| Compound | Symmetry | Case | Method | Result |
|---|---|---|---|---|
| Sr$_{2}$PdO$_{3}$ | Immm | (001) biaxial strain, ε = +1.2% | HSE06@PBE | calculated band gap E$_{g}$ 1.9 eV |
| Al$_{4}$AsSb$_{2}$P | Pm | - | PET-OMat-S (machine-learned potential) | minimum optical phonon frequency ω$_{min}$ at the Γ point (imaginary modes negative) 35.30 cm-1 |